DFT results

- Ca3Li2Mg2P4 in P-3m1: r2SCAN meta-GGA average electron effective mass 0.45 m_0